trigonal ordered Ba0.5Ca0.5MgSn [#164] by r²SCAN → single-crystal elastic constant C11 87.9 GPa, single-crystal elastic constant C12 22.8 GPa, single-crystal elastic constant C13 18.4 GPa, single-crystal elastic constant C33 52.2 GPa, single-crystal elastic constant C44 28.8 GPa, single-crystal elastic constant C14 6.5 GPa
monoclinic Ca8Pd2Ag intermetallic [#8] by r²SCAN (remark: elastically unstable) → single-crystal elastic constant C11 49.5 GPa, single-crystal elastic constant C12 17.6 GPa, single-crystal elastic constant C13 16.3 GPa, single-crystal elastic constant C22 48.1 GPa, single-crystal elastic constant C23 18.1 GPa, single-crystal elastic constant C33 34.0 GPa
Na2Ti3Cl8 [C2/m] by r²SCAN+U → single-crystal elastic constant C44 6.8 GPa, single-crystal elastic constant C55 6.6 GPa, single-crystal elastic constant C66 12.2 GPa, single-crystal elastic constant C15 1.8 GPa, single-crystal elastic constant C25 -2.0 GPa, single-crystal elastic constant C35 0.1 GPa
monoclinic Ba6RhAu intermetallic [#12] by r²SCAN+rVV10 → single-crystal elastic constant C44 5.2 GPa, single-crystal elastic constant C55 11.1 GPa, single-crystal elastic constant C66 6.1 GPa, single-crystal elastic constant C15 -2.5 GPa, single-crystal elastic constant C25 0.3 GPa, single-crystal elastic constant C35 -0.8 GPa